Calculated properties

## Mg<sub>2</sub>GeO<sub>4</sub> (space group #227), Ag dopant on a Mg site, 1 out of 16
HSE06 results
remark: doubtful: it includes the strain energy of another functional's geometry
substitution energy: 7.4 eV

## In<sub>3</sub>Te<sub>4</sub> (space group #166), Al dopant on an In site (site 1 of 2), 1 out of 12
vdW-DF-C09 results
remark: doubtful: it includes the strain energy of another functional's geometry
substitution energy: -0.2 eV